Calculated properties

PBEsol gives MgCu2-type ZrW2 a λ⟨ω²⟩ of 79 meV² and a logarithmically averaged phonon energy ħω_log of 17.5 meV.

PBEsol gives hexagonal nickel nitride a λ⟨ω²⟩ of 298 meV² and a logarithmically averaged phonon energy ħω_log of 23.3 meV.

r2SCAN gives Y3Sc6Tl2PbC3 [P-3m1, no. 164] a λ⟨ω²⟩ of 141 meV² and an ω_log (r2SCAN) of 25.6 meV.

PBEsol gives BaIrAs [P213, no. 198] a λ⟨ω²⟩ of 71 meV² and a logarithmically averaged phonon energy ħω_log of 11.8 meV.

PBEsol gives AuTaS2 [P-6m2] a λ⟨ω²⟩ of 78 meV² and a logarithmically averaged phonon energy ħω_log of 9.2 meV.

PBEsol gives CeRuSn [C2/m, no. 12] a λ⟨ω²⟩ of 48 meV² and a logarithmically averaged phonon energy ħω_log of 12.6 meV.

PBEsol predicts that NaAuIn2 [Cmcm, no. 63] has a λ⟨ω²⟩ of 45 meV² and a logarithmically averaged phonon energy ħω_log of 8.5 meV.

PBEsol gives SrPt3Al2 [P6/mmm, no. 191] a λ⟨ω²⟩ of 100 meV² and a logarithmically averaged phonon energy ħω_log of 12.1 meV.

PBEsol predicts that rock-salt scandium arsenide [Fm-3m, no. 225] has a λ⟨ω²⟩ of 85 meV² and a logarithmically averaged phonon energy ħω_log of 23.3 meV.

PBEsol predicts that Ti2Ag [I4/mmm, no. 139] has a λ⟨ω²⟩ of 157 meV² and a logarithmically averaged phonon energy ħω_log of 16.4 meV.

PBEsol predicts that LiMgRhSn [F-43m, no. 216] has a λ⟨ω²⟩ of 130 meV², a logarithmically averaged phonon energy ħω_log of 14.3 meV and a superconducting thermodynamic critical field Bc at T = 0 K of 0 mT.

PBEsol predicts that Sc2IrIn [P4/mmm] has a λ⟨ω²⟩ of 116 meV² and a logarithmically averaged phonon energy ħω_log of 14.1 meV.